Simulation summary

| compound | case | functional | remark | result |
|---|---|---|---|---|
| reaction Ru(cymene)(chd)* → Ru(cymene)* + chd* on Ru(0001) precovered with 10.1 H per nm² | 1.59 nm² cell, chd: 1,3-cyclohexadiene, cymene: p-cymene | rev-vdW-DF2 | this method missed its lab check on clean surfaces' barriers; the layer rearranges into a higher form than its reference, and a lower one may exist; the search may have missed a lower arrangement of the layer; the path may rise further; any barrier to entering the layer is left out; only an estimate, as no saddle converged | energy of the transition state relative to the gas-phase reactant -0.20 eV |
| reaction IrCl(CO)3* → IrCl(CO)2* + CO* on Si-terminated IrSi(011) (axes b < a < c) precovered with 7.6 Si per nm² | 1.57 nm² cell | r2SCAN+rVV10//rev-vdW-DF2 | the same calculation in rev-vdW-DF2 missed its lab check on clean surfaces' barriers; only an estimate, as no saddle converged | energy of the transition state relative to the gas-phase reactant -2.63 eV; energy of the transition state less that on the clean surface, both relative to the gas 0.79 eV |
| the reaction IrCp(CO)2* → Ir(cyclo[CCHCHCHCH])(CO)2* + H* on Ir(111) precovered with 3.7 NH per nm² | 1.61 nm² cell | optB88-vdW//rev-vdW-DF2 | the same calculation in rev-vdW-DF2 missed its lab check on clean surfaces' barriers; the layer has a lower arrangement that the search missed; the layer rearranges into a higher form than its reference, and a lower one may exist; the search may have missed a lower arrangement of the layer | energy of the transition state relative to the gas-phase reactant -1.85 eV; energy of the transition state less that on the clean surface, both relative to the gas 0.80 eV |
| reaction CO* → C* + O* on Si-terminated Mo3Si(110) precovered with 3.0 CO per nm² | 1.35 nm² cell | rev-vdW-DF2 | this method missed its lab check on clean surfaces' barriers; any barrier to entering the layer is left out | energy of the transition state relative to the gas-phase reactant 0.19 eV |
| the reaction (CH3)2NNH2* → CH3N(CH2)NH2* + H* on Mo(110) precovered with 5.3 I per nm² | 1.12 nm² cell | optB88-vdW//rev-vdW-DF2 | the same calculation in rev-vdW-DF2 missed its lab check on clean surfaces' barriers; the barrier may be too high, as the path starts above the reactants' lowest state; any barrier to entering the layer is left out | energy of the transition state relative to the gas-phase reactant -0.06 eV |
| RhH(PF₃)₄* → RhH(PF₃)₃* + PF₃* on CO-precovered Rh(111) (5.7 CO/nm²) | 1.57 nm² cell | RPBE//rev-vdW-DF2 | any barrier to entering the layer is left out | energy of the transition state relative to the gas-phase reactant 2.28 eV |
| elementary step Si₃H₈(ads) → SiH₃SiH₂SiH₂(ads) + H(ads) on CsCl-structured RuSi(110) terminated by both Ru and Si, at a trimethylenemethane precoverage of 2.1 nm⁻² | 0.97 nm² cell, tmm: trimethylenemethane | optB88-vdW//rev-vdW-DF2 | the same calculation in rev-vdW-DF2 missed its lab check on clean surfaces' barriers | energy of the transition state relative to the gas-phase reactant -2.11 eV; energy of the transition state less that on the clean surface, both relative to the gas 0.72 eV |
| Si₂Cl₆* → SiCl₂SiCl₃* + Cl* on the Si-terminated TaSi₂(101̄2) surface with 6.5 CH₃/nm² preadsorbed | 1.53 nm² cell | RPBE//rev-vdW-DF2 | the surface itself rearranges; the barrier may be too low, as DFT didn't follow the whole path | energy of the transition state relative to the gas-phase reactant 1.45 eV |
| reaction Mo((CH3)3CN)2(N(CH3)2)2* → Mo(CH3C(CH2)(CH3)N)((CH3)3CN)(N(CH3)2)2* + H* on Si-terminated tetragonal MoSi2(112) precovered with 4.8 CH3 per nm² | 1.65 nm² cell | RPBE//rev-vdW-DF2 | the surface itself rearranges; the layer rearranges into a higher form than its reference, and a lower one may exist | energy of the transition state relative to the gas-phase reactant 6.94 eV |
| the reaction Cu(dmap)2* → Cu(CH3N(CH3)CH2C(CH3)O)(dmap)* + H* on Al/Cu-terminated θ-CuAl2(101) | dmap: 1-dimethylamino-2-propoxide | optB88-vdW//rev-vdW-DF2 | the same calculation in rev-vdW-DF2 missed its lab check; the barrier may be far too high, as the path may not begin at the reactant's lowest pose; it probably has a faster way to split | energy of the transition state relative to the gas-phase reactant -2.80 eV |
| reaction Ru(Me-amd)2(CO)2* → Ru(Me-amd)(CO)2* + Me-amd* on Al-terminated RuAl(100) precovered with 2.5 CH3 per nm² | 1.61 nm² cell, Me-amd: N,N'-dimethylacetamidinate | rev-vdW-DF2 | this method missed its lab check on clean surfaces' barriers; the barrier may be far too high, as the path may not begin at the reactant's lowest pose; any barrier to entering the layer is left out; DFT didn't follow the whole path | energy of the transition state relative to the gas-phase reactant -1.89 eV |
| elementary step WF₆* → WF₅* + F* on the Si termination of tetragonal WSi₂(112) at 7.2 nm⁻² H precoverage | 1.24 nm² cell | rev-vdW-DF2 | this method missed its lab check on clean surfaces' barriers; the layer rearranges into a higher form than its reference, and a lower one may exist; any barrier to entering the layer is left out; only an estimate, as no saddle converged | energy of the transition state relative to the gas-phase reactant -0.25 eV |
| Nb(CH₃)₃Cl₂* → Nb(CH₂)(CH₃)₂Cl₂* + H* on Si-terminated NbSi₂(101̄2) with 13.7 Si/nm² preadsorbed | 1.53 nm² cell | rev-vdW-DF2 | this method missed its lab check on clean surfaces' barriers; the layer has a lower arrangement that the search missed | energy of the transition state relative to the gas-phase reactant 0.43 eV |